Computed values

We ran the study of adsorption in HSE06 (starting from r2SCAN's structures) on β-Y2Si2O7 (110) (space group C2/m, #12) and found that its OH adsorption energy (HSE06) is 1.86 eV.